Calculated properties

Within HSE06 hybrid DFT, V_Si near the interface of SiO$_2$ on the 4H polytype of SiC, (11$\bar{2}$0) face (6.8 Å inside the 4H-SiC as measured from interface 1, site with 4 bonds to C) (remark: one site in one model; this method missed its lab check) is found to have a C$\bar{1}$3 Fermi contact hyperfine constant A$_{iso}$ of the most spin-polarized atom, charge state -2 of 66.4 MHz.